Computed values

Cu(111) (clean surface), surface Cu atom (bonded to 9 Cu, and to Si of the adsorbate; level with the adsorbate-free surface's top heavy atom; one of 2 alike) beside the adsorbed product of the step SiH3* → SiH2* + H* (earlier: SiH4 dissociates at its bond to H), adsorbate coverage of 1.14 per nm² by RPBE ΔSCF on r2SCAN+rVV10 geometries (remark: its lab check passed, but had no case like this; the product may have lower forms) -> Cu 2p3/2 core-level binding energy relative to EF (calibrated against one experimental peak) 933.03 eV, Cu 2p3/2 relative binding energy (substrate line set to zero) 0.22 eV
HfO₂(1̄11) (monoclinic, hydroxylated, 2.3 terminal OH nm⁻² + 2.3 bridging OH nm⁻²), Cu atom (in C5H12CuSi; bonded to 2 C, and to 2 O of the surface) of the adsorbed product of the step O-H* + Cu(hfac)(vtms) → O-Cu(vtms)* + Hhfac (vtms = vinyltrimethylsilane), adsorbate coverage of 0.76 per nm² by HSE06 ΔSCF on r2SCAN+rVV10 geometries (remark: its lab check passed, but had no case like this; its calibration, in a metal, may not carry over; the product may have lower forms; less sure for a transition metal in a compound) -> binding energy Eb of the copper 2p3/2 level with respect to the vacuum level of the surface without adsorbates (calibrated to one measured line) 938.55 eV
low-cristobalite SiO₂ (101) facet terminated by single silanols at 4.9/nm², Cu atom (in CuH3N2; bonded to N, and to O of the surface) of the adsorbed product of the step O-Cu(hfac)* + N2H4 → O-Cu(NHNH2)* + Hhfac (earlier: Cu(hfac)2 binds at O-H and loses hfac as Hhfac), adsorbate coverage of 0.61 per nm² by r2SCAN ΔSCF on r2SCAN+rVV10 geometries (remark: its lab check passed, but had no case like this; its calibration, in a metal, may not carry over; the product may have lower forms; less sure for a transition metal in a compound) -> binding energy Eb of the copper 2p3/2 level with respect to the vacuum level of the surface without adsorbates (calibrated to one measured line) 939.16 eV